First-principles data

crystal & space group & case & theory & remark & result \\
\hline
SrCN2 & I4/mcm & compare: structure & PBEsol against the same structure & - & energy in PBEsol above the lower structure in its try's report 32 meV per atom \\
CaHf$_{2}$LiSn$_{2}$ & P$\bar{4}$m2 & (001) facet & PBE & - & surface energy 0.6 J/m2 \\
cubic perovskite cesium calcium chloride & Pm$\bar{3}$m & - & DD-r²SCANH with spin-orbit coupling & - & calculated band gap 8.8 eV \\
LiSiBO4 & Pc & - & DD-r²SCANH & - & excess of the least direct gap over the band gap by DD-r2SCANH 0.15 eV \\
CdHg$_{2}$S$_{4}$Zn & Pm & - & r²SCAN+rVV10 & - & net magnetic moment 0.0 μB/atom \\
Tm2Ni4InAl & Pmm2 & - & PBEsol & 4f moments left out & net magnetic moment 0.0 μB/atom \\
NV⁻ + Si(side) in a diamond host with lattice strain (−1%, −1%, 0%) and isotopic fractions ¹³C = 2.4% and ²⁹Si = 3.5% & - & - & VASP (PBE) and PyCCE & - & contact coupling a of ¹³C at C1 114 MHz; nuclear memories per centre 0.680; Ramsey time T2* 1.15 µs \\
InLu & P4/mmm & (101) facet & PBE & - & surface energy 0.8 J/m2 \\